{"compound": "gas-phase dissociative ionization e⁻ + Si(nPr)(OMe) → Si(nPr) + OCH3⁺ (rearranged) + 2 e⁻", "method": "CCSD(T)//ωB97X-D3(BJ)", "remark": "not checked against measurements", "0 K thermochemical threshold energy [eV]": 11.87}